fluorite-type ytterbium(II) fluoride, treated as non-magnetic
functional: r2SCANh
computed band gap: 0.66 eV

orthorhombic Fe2VO5 in Cmc2_1, no. 36
functional: r2SCAN+U
computed band gap: 1.29 eV

CsLu3O5 in Pnma
functional: r2SCANh
computed band gap: 5.04 eV

rhombohedral TmCr(BO3)2 in R-3, no. 148
functional: GGA-PBE
remark: 4f levels left out
computed band gap: 2.21 eV